Calculated properties

We ran PBEsol+DMFT on neutral V_Ni in NbCoNiAl in F-43m, no. 216 (32-atom cell) and found that its highest long-lived on-site d-electron moment in the paramagnetic (PM) phase is 0.610 Bohr magnetons and its largest equal-time local magnetic moment of any d shell is 1.728 Bohr magnetons. We ran PBEsol+DMFT on RuAg2SOF4 in Cm, no. 8 and found that its highest long-lived on-site d-electron moment in the paramagnetic (PM) phase is 0.000 Bohr magnetons and its largest equal-time local magnetic moment of any d shell is 1.403 Bohr magnetons. We ran PBEsol+DMFT on neutral V_Co in Fe6CoGe in R-3m, no. 166 (32-atom cell) and found that its highest long-lived on-site d-electron moment in the paramagnetic (PM) phase is 2.256 Bohr magnetons and its largest equal-time local magnetic moment of any d shell is 2.576 Bohr magnetons. When MnFeAs (10-10) in P-62m, no. 189 (16.1 Å film) is calculated with PBEsol+DMFT, the highest long-lived on-site d-electron moment in the paramagnetic (PM) phase is 3.582 Bohr magnetons and the largest equal-time local magnetic moment of any d shell is 3.719 Bohr magnetons. When a neutral Ne interstitial in BaCrSeO6 in C2 (27-atom cell) is calculated with PBEsol+DMFT, the highest long-lived on-site d-electron moment in the paramagnetic (PM) phase is 1.994 Bohr magnetons and the largest equal-time local magnetic moment of any d shell is 2.349 Bohr magnetons. We ran PBEsol+DMFT on Li substituting for Pt (next to 11 Pt and 1 Ti) in TiPt8 in I4/mmm (6.25% Li) and found that its highest long-lived on-site d-electron moment in the paramagnetic (PM) phase is 0.066 Bohr magnetons and its largest equal-time local magnetic moment of any d shell is 1.543 Bohr magnetons. We ran PBEsol+DMFT on CoPt4 (110) in I4/m, no. 87 (4.3 Å film) and found that its highest long-lived on-site d-electron moment in the paramagnetic (PM) phase is 1.680 Bohr magnetons, its largest equal-time local magnetic moment of any d shell is 1.949 Bohr magnetons and its mass enhancement m*/m is 3.094. We ran PBEsol+DMFT on CoSn4 in Ccce, no. 68 and found that its highest long-lived on-site d-electron moment in the paramagnetic (PM) phase is 0.186 Bohr magnetons, its largest equal-time local magnetic moment of any d shell is 1.356 Bohr magnetons and its mass enhancement m*/m is 1.202. We ran PBEsol+DMFT on Fe2Co2PtNi (10-10) in P-3m1, no. 164 (10.5 Å film) and found that its highest long-lived on-site d-electron moment in the paramagnetic (PM) phase is 2.766 Bohr magnetons and its largest equal-time local magnetic moment of any d shell is 2.913 Bohr magnetons. We ran PBEsol+DMFT on L12 NbRh3 and found that its highest long-lived on-site d-electron moment in the paramagnetic (PM) phase is 0.063 Bohr magnetons and its largest equal-time local magnetic moment of any d shell is 1.705 Bohr magnetons. We ran PBEsol+DMFT on Ba3YNb2O9 in P-3m1, no. 164 and found that its highest long-lived on-site d-electron moment in the paramagnetic (PM) phase is 0.216 Bohr magnetons and its largest equal-time local magnetic moment of any d shell is 1.409 Bohr magnetons. We ran PBEsol+DMFT on CrMoAs2 (110) in Pmc21, no. 26 (11.6 Å film) and found that its highest long-lived on-site d-electron moment in the paramagnetic (PM) phase is 2.000 Bohr magnetons and its largest equal-time local magnetic moment of any d shell is 2.698 Bohr magnetons. When Zr2Ti2Cr3N7 in R3m, no. 160 is calculated with PBEsol+DMFT, the highest long-lived on-site d-electron moment in the paramagnetic (PM) phase is 2.585 Bohr magnetons and the largest equal-time local magnetic moment of any d shell is 2.889 Bohr magnetons. When Heusler MnFe2Si is calculated with PBEsol+DMFT, the highest long-lived on-site d-electron moment in the paramagnetic (PM) phase is 2.671 Bohr magnetons and the largest equal-time local magnetic moment of any d shell is 3.014 Bohr magnetons. When Ta_Ti in Mg2ZrTiO6 in P4mm, no. 99 (1 in 4) is calculated with PBEsol+DMFT, the highest long-lived on-site d-electron moment in the paramagnetic (PM) phase is 0.205 Bohr magnetons and the largest equal-time local magnetic moment of any d shell is 1.244 Bohr magnetons. We ran PBEsol+DMFT on Ti_Mg in magnesium metasilicate post-perovskite in Cmcm, no. 63 (1 in 10) and found that its highest long-lived on-site d-electron moment in the paramagnetic (PM) phase is 1.925 Bohr magnetons and its largest equal-time local magnetic moment of any d shell is 2.042 Bohr magnetons.